At the r²SCAN ΔSCF on r²SCAN+rVV10 geometries level, a surface Hf atom (bonded to H and 6 O; 1.1 Å below the adsorbate-free surface's top heavy atom) beside reacted trisilylamine (split into H8NSi3 (on Hf and O) and H (on Hf)) on bare, unpassivated (001) surface of the monoclinic polymorph of HfO<sub>2</sub> (coverage 0.95 per nm²) (remark: its lab check passed, but had no case like this; the surface is metastable, as it has a lower form; its calibration, in a metal, may not carry over; other products may be lower; less sure for a transition metal in a compound) shows an E<sub>B</sub>(Hf 4f7/2) (adsorbate-free surface E<sub>vac</sub> = 0, calibrated to one experimental line) of 22.11 eV.